Simulation summary

At the HSE06 level, a regular C-C bond with added 2 F near the interface of SiO2 on the polar faces of 4H-SiC (model 4) (1.1 Å into the 4H-SiC from interface 1, the Si face, (0001), of 4H-SiC against SiO2) (remark: one site in one model; the passivant doesn't stay bonded at the defect; the defect moves or rebonds away from this site; this method missed its lab check) shows an isotropic C-13 hyperfine coupling of the atom with the most spin (charge state +1) of 90.6 MHz.